DFT results

According to DFT (LDA), t-HfO₂:Ca (P42/nmc) with 6.25% Ca on the cation sublattice and 3.12% charge-compensating V_O on the O sublattice (clamped to the polar phase's (111) plane at -2% biaxial strain, in its own lowest orientation, one quasi-random Hf30Ca2O62 cell) (remark: not checked against measurements; the tetragonal cell is distorted, and is tetragonal only on average) has a shortest edge of the pseudocubic cell of 5.021 Å, a middle edge of the pseudocubic cell of 5.047 Å and a longest edge of the pseudocubic cell of 5.070 Å.

At the DFT (PBEsol) level, HfO₂ (Pca2₁) doped with Si at 6.25% of the cation sublattice (clamped to the polar phase's (001) plane at -3% biaxial strain, in its own lowest orientation, one quasi-random Hf30Si2O64 cell) (remark: not checked against measurements) shows a shortest edge of the pseudocubic cell of 4.838 Å, a middle edge of the pseudocubic cell of 5.107 Å and a longest edge of the pseudocubic cell of 5.278 Å.

At the DFT (LDA) level, the antipolar Pbca phase of HfO₂ with 12.5% cation-site Al and 6.25% anion-site F substitution (stress-free, one quasi-random Hf28Al4O60F4 cell) (remark: not checked against measurements) shows a shortest edge of the pseudocubic cell of 4.939 Å, a middle edge of the pseudocubic cell of 4.975 Å and a longest edge of the pseudocubic cell of 5.162 Å.

According to DFT (LDA), tetragonal (P42/nmc) HfO2 with Y on 9.38% of the cation sites and P on 9.38% of the cation sites (stress-free, one quasi-random Hf26Y3P3O64 cell) (remark: not checked against measurements; the tetragonal cell is distorted, and is tetragonal only on average) has a shortest edge of the pseudocubic cell of 5.027 Å, a middle edge of the pseudocubic cell of 5.060 Å and a longest edge of the pseudocubic cell of 5.105 Å.

At the r²SCAN+rVV10 level, Mg-doped monoclinic ZrO₂ (P21/c) with Mg on 3.12% of cation sites and charge-compensating vacancies on 1.56% of O sites (clamped to the polar phase's (111) plane at +3% biaxial strain, in its own lowest orientation, one quasi-random Zr31MgO63 cell) (remark: not checked against measurements) shows a shortest edge of the pseudocubic cell of 5.002 Å, a middle edge of the pseudocubic cell of 5.164 Å and a longest edge of the pseudocubic cell of 5.351 Å.

At the DFT (r2SCAN) level, t-HfO₂:Dy (P42/nmc) with 6.25% Dy on the cation sublattice and 1.56% charge-compensating V_O on the O sublattice (stress-free, one quasi-random Hf30Dy2O63 cell) (remark: not checked against measurements; the tetragonal cell is distorted, and is tetragonal only on average; the atoms moved further after the cell was relaxed, which leaves some stress) shows a shortest edge of the pseudocubic cell of 5.085 Å, a middle edge of the pseudocubic cell of 5.094 Å and a longest edge of the pseudocubic cell of 5.186 Å.

According to DFT (PBEsol), antipolar orthorhombic Pbca ZrO₂ with a gadolinium cation fraction of 6.25% and a compensating oxygen-vacancy concentration of 1.56% of O sites (clamped to the polar phase's (001) plane at +3% biaxial strain, in its own lowest orientation, one quasi-random Zr30Gd2O63 cell) (remark: not checked against measurements) has a shortest edge of the pseudocubic cell of 4.920 Å, a middle edge of the pseudocubic cell of 5.229 Å and a longest edge of the pseudocubic cell of 5.420 Å.

According to DFT (PBEsol), cerium-doped ZrO₂, antipolar orthorhombic phase (Pbca), dopant concentration 6.25% of cation sites (clamped to the polar phase's (111) plane at -1% biaxial strain, in its own lowest orientation, one quasi-random Zr30Ce2O64 cell) (remark: not checked against measurements) has a shortest edge of the pseudocubic cell of 5.043 Å, a middle edge of the pseudocubic cell of 5.078 Å and a longest edge of the pseudocubic cell of 5.244 Å.